Calculated properties

compound & method & remark & reaction energy with each species adsorbed separately [eV] \\
\hline
reaction Ir(C2H4)(Cp)* → Ir(C2H4)* + (Cp)* on Ir(100) & rev-vdW-DF2 & this method puts whole depositions too far uphill; an adsorbate's ring lies on the surface, and has nearly left its metal & -0.70 \\